Re migration along the fcc Rh Σ11 (113)[1-10] symmetric tilt GB by RPBE (remark: the same calculation in r2SCAN missed its lab check) -> ΔE_sub of Re relative to the most stable Re state there 0.00 eV, substitutional rhenium–rhodium vacancy pair energy relative to the most stable rhenium state there 1.40 eV